Simulation summary

WSSe, 2D sheet, in-plane strain: -1%, biaxial by PBE (remark: doubtful) → ionization potential (IP) 5.0 eV
CdMnSeTe (Cm, no. 8), -0.5% isotropic strain within the (001) plane by PBEsol → maximum first-shell Te–neighbour separation r_max 2.787 angstrom, strain perpendicular to the (001) plane 0.527 %
InScO3 (P3m1), -1.2% biaxial strain in the (11-20) plane by r2SCAN → average electron effective mass 0.38 m_0
Pb4SnSe3Te2 (Cm, no. 8) by r2SCAN (remark: doubtful) → harmonic mean of the directional hole effective masses 0.124 m_0